DFT results

Within r2SCAN+rVV10 with HSE06 band edges, Pnma NiGe(101) on P212121 GeF2(100) (remark: this method failed a lab check: a barrier's change between two metals on one substrate) is found to have a ΦBn of 2.90 eV and a ΦBp of 2.24 eV.
Within HSE06+SOC, the InAs/AlxGa1−xSb (x = 0.5625) heterojunction, pseudomorphic on GaSb(001) is found to have a conduction band lineup (second layer measured from the first layer) of 1.328 eV, a valence band lineup (first layer measured from the second layer) of -0.359 eV, a calculated bandgap of the first layer of 0.263 eV and a calculated bandgap of the second layer of 1.232 eV.
Within r2SCAN with HSE06 band edges, Pd5In3 on a diamond(111) substrate (remark: this method failed its lab check) is found to have a ΦBn of 3.97 eV and a ΦBp of 1.33 eV.
Within r2SCAN with HSE06 band edges, a crystalline MoZr/a-ZrO2 stack (remark: a learned potential made the glass; doubtful) is found to have a ΦBp of 4.172 eV.
Within HSE06, Ga_Ge at the NiGe(212)/Ge(001) interface (sheet concentration of 1.55×10¹⁴ atoms/cm²) (remark: the contact is strongly strained; an idealized interface; the same calculation in r2SCAN failed its lab check) is found to have an energy on the substitutional site in the interior of Ge relative to the main interface site of 0.71 eV, a ΔE (substituting for Ge in Ge atomic layer 3, relative to the main interface site) of 0.32 eV, an energy difference ΔE (Ge site in the 2nd NiGe atomic plane minus main interfacial site) of 0.00 eV and a ΔE (substituting for Ge in bulk NiGe, relative to the main interface site) of 0.15 eV.
Within r2SCAN+rVV10, a-SiO2 on top of 3C-SiC(001), slab 3 of 3 (remark: an idealized interface; not checked against measurements) is found to have an inverse areal capacitance of the interface with ions free to relax of 7.0 m²/F and a ΔEOT in the static (relaxed-ion) limit of 2.4 angstrom.
Within r2SCAN+rVV10 with HSE06 band edges, cubic SrPd2(111) deposited on tetragonal PbTiO3(100) (remark: this method failed a lab check: a barrier's change between two metals on one substrate) is found to have a ΦBn of 0.28 eV and a ΦBp of 2.58 eV.
Within r2SCAN+rVV10, monoclinic Ni3Sn4(001) on top of trigonal Ag2F(01-11) is found to have a work of separation per unit area of 1.54 J m⁻², a smallest cross-interface atomic separation of 2.14 angstrom and a work function of the film minus that of the substrate of -0.28 eV.
Within r2SCAN, Si (Fd-3m) (remark: a coarse k-mesh leaves it low) is found to have a high-frequency dielectric constant of 11.4. When Si (diamond, Fd-3m) is measured, the electronic permittivity is 11.6 (300 K).
the orthorhombic Ag2O3(010)/cubic AlP(100) interface was studied in r2SCAN+rVV10 with HSE06 band edges, where its valence band lineup (film measured from the substrate) equals -0.81 eV and its conduction band lineup (film measured from the substrate) equals -1.38 eV.
Within r2SCAN+rVV10, Pnma Ni3B(001) on R-3m NaHoS2(0001) (remark: this method failed a lab check: work of separation) is found to have a work of separation per unit area of 0.94 J m⁻².
V5Si3 on an InGaAs2(110) substrate was studied in r2SCAN, where its energy per unit interface area equals 1.35 J m⁻².